Calculated properties

formula	symmetry	method	electron DOS mass [m0]	lightest principal electron mass [m0]	maximum directional electron effective mass [m0]	vertical energy gap from the conduction band edge to the next band up [eV]	m*_DOS,h [m0]	lowest hole effective mass in any crystal direction [m0]
divanadium pentoxide (V2O5)	C2/m	r2SCAN+rVV10	6.38	2.27	42.98	0.05	6.89	3.09